Crystal & Space group & System & Theory & Remark & Energy relative to the wurtzite structure [meV/atom] \\
\hline
gallium nitride & P-6m2 & - & PET-OMat-S (machine-learned potential) & - & 905.7 \\
gamma-silver iodide & - & sphalerite-type input structure & GGA-PBE & doubtful: it includes the strain energy of another functional's geometry & -0.97 \\
zinc oxide & P6$_{3}$/mmc & - & PBE+D4 & - & 269.5 \\
3C-silicon carbide & - & - & PET-OMAD-S (machine-learned potential) & - & -6.20 \\